Calculated properties

compound, system, theory, calculated band gap [eV]
AuIrTi, "(100) thin film, film thickness ~13 Å, plane indexed on the ordered lattice, Pt replacing the outermost Au atoms", DFT-HSE06, 0.00